When Ta substituting for In in CuAu-ordered CuInS2 in P-4m2 (1 in 8) is calculated with HSE06 (remark: doubtful: it includes the strain energy of another functional's geometry), the substitution energy is 1.26 eV.
When a (110)-oriented tetragonal CrW8 surface in I4/mmm (film 13.2 angstroms in thickness) is calculated with HSE06, the density of states within about 0.2 eV of the Fermi level is 0.498 states/eV per atom.
We ran HSEsol on a free-standing 2D crystal of rhombohedral Sn2HfS3Se3 in R3 (layer count 2) (remark: doubtful) and found that its electron affinity is 5.50 eV.
We ran LAK on monoclinic ZrHf5CO2 in Cm (remark: doubtful: it includes the strain energy of another functional's geometry) and found that its formation energy is -1.45 eV/atom.
We ran PBEsol on a neutral S interstitial in Cd7HgS7Se in R3m (48-atom cell) and found that its calculated widest gap near the Fermi level is 0.318 eV and its calculated gap between filled and empty levels is 0.318 eV.
When a free-standing 2D crystal of rhombohedral AlPSe3 in R3 (layer count 2) is calculated with rVV10, the calculated smallest direct gap is 0.673 eV.
When a (101)-oriented tetragonal WTi4Ge3 surface in I4/mcm (film 11.3 angstroms in thickness) is calculated with EV93, the work function is 3.47 eV.
When Pb substituting for Bi in cubic BiAuPd2 in Fm-3m (substitution level 1/8) is calculated with vdW-DF3-opt1 (remark: doubtful: it includes the strain energy of another functional's geometry), the substitution energy is -0.18 eV.
We ran r2SCAN on In3Ga2AlAs6 in C2 and found that its formation energy is -0.43 eV/atom.
We ran HSE06 on Lu4Te3S2O2 in C2 (remark: doubtful: it includes the strain energy of another functional's geometry) and found that its energy of mixing from Lu4Te3S4 and Lu4Te3O4 in the C2/m structure is 110.1 meV/atom.
When Au substituting for Cu (next to 8 Al) in monoclinic Al7Cu2NiPt2 in Cm (doped with 25% gold) is calculated with PBEsol, the density of states within about 0.4 eV of the Fermi level is 0.416 states/eV per atom.
We ran r2SCAN on a neutral Pt vacancy (site 3 of 3) in Ti2RuPt5 in Pbam (32-atom cell) and found that its mean outward shift of the defect site's first shell of neighbours is -0.059 Å and its largest shift of a host atom is 0.116 Å.
We ran rVV10 on As substituting for S (site 3 of 4) in trigonal NbHf3S8 in P-3m1 (substitution level 1/24) and found that its substitution energy is 2.97 eV.
When the (110) surface of CoPt2Cu in P4/mmm (5.7 Å film) is calculated with HSE06, the calculated band gap is 0.00 eV.
We ran r2SCAN on Sb substituting for Cu in cubic CuBC4N4 (copper(I) tetracyanoborate) in P-43m (substitution level 1/4) and found that its mean distance from the doped site to its 4 nearest neighbours is 2.358 Å and its change in volume per atom is 1.344 %.
When a (001)-oriented orthorhombic Cu2BaS2 surface in Pnma (film 15.3 angstroms in thickness) is calculated with LDA, the electron affinity is 2.18 eV.
We ran r²SCAN-L on a neutral C interstitial in ScTi2InC in P4/mmm (30-atom cell) and found that its density of states within about 0.4 eV of the Fermi level is 0.619 states/eV per atom.
When Hg2Zn8S2Te7Se in C2 is calculated with PBEsol, the onset of strong absorption (10 per μm) is 1.694 eV, the reflectance at 589 nm is 32.24 %, the refractive index at 589 nm is 3.486, the extinction coefficient at 589 nm is 0.674, the refractive index at 193 nm is 1.476 and the extinction coefficient at 193 nm is 2.397.
We ran HSE06 on trigonal CrMgRbCsH6 in P3m1 and found that its shear modulus (Hill average) is 11.71 GPa, its Young's modulus (Hill average) is 29.35 GPa, its energy of mixing from Cs2MgCrH6 and Rb2MgCrH6 in the P-3m1 structure is 2.274 meV/atom, its Poisson's ratio (Hill average) is 0.253, its longitudinal speed of sound in a polycrystal is 3.469 km/s and its transverse speed of sound in a polycrystal is 1.995 km/s.
When La substituting for Sr in orthorhombic MgSrH4 in Cmc2_1 (substitution level 1/8) is calculated with SevenNet-0 (machine-learned potential), the substitution energy is -0.56 eV.
When orthorhombic In4AlGaP3Sb3 in Pmm2 is calculated with PBEsol, the density of states within about 0.4 eV of the Fermi level is 0.028 states/eV per atom, the shear modulus (Hill average) is 28.85 GPa, the Young's modulus (Hill average) is 73.96 GPa, the highest zone-centre vibration of the computed cell is 393.9 cm⁻¹, the energy of mixing from GaAl5P3Sb3 and GaIn5P3Sb3 in the Pmm2 structure is -4.706 meV/atom and the Poisson's ratio (Hill average) is 0.282.
When a (11-20)-oriented rhombohedral Ga4BAs4Sb surface in R3m (film 7.9 angstroms in thickness) is calculated with r2SCAN, the ionization energy is 5.08 eV.
When Ca3Al4Sn2 in P31m is calculated with r²SCAN+D3(BJ)-ATM, the density of states within about 0.4 eV of the Fermi level is 0.314 states/eV per atom.
We ran PBEsol on orthorhombic Ag4Pd3 in Immm and found that its bulk modulus is 152 GPa.
We ran sX-LDA on a (100)-oriented tetragonal Y2CaAs2 surface in P4/mbm (film 3.9 angstroms in thickness) (remark: doubtful: this k-mesh is coarse for a metal) and found that its work function is 3.39 eV.
When a (100) film of CaAl2Se4 (about 7 Å thick (on the ordered crystal's own axes), with Te for the outermost Se) is calculated with PBEsol, the electron affinity is 3.42 eV.
When a (001)-oriented triclinic NiY6Br10 surface in P-1 (film 8.3 angstroms in thickness) is calculated with MS-B86bl, the electron affinity is 3.01 eV.
We ran HISS on the (0001) surface of Pd2Sn3 in P63/mmc (6.5 Å film) (remark: doubtful) and found that its work function is 3.92 eV.
We ran PBEsol on a neutral B vacancy in tetragonal ZnIr5Mg2B2 in P4/mbm (simulation box of 40 atoms) and found that its density of states within about 0.4 eV of the Fermi level is 0.489 states/eV per atom.
When a film with its surfaces parallel to the (11-20) planes of Au2MgBa (thickness: approx. 14 Å, indexing: ordered cell) is calculated with HSE12, the work function is 3.09 eV.
We ran PBEsol on a (100)-oriented orthorhombic CoBaSi2 surface in Pmmn (film 9.7 angstroms in thickness) and found that its density of states within about 0.2 eV of the Fermi level is 0.813 states/eV per atom.
We ran HSE06 on tetragonal PdNb2Si2 in P4/mbm and found that its calculated band gap is 0.00 eV.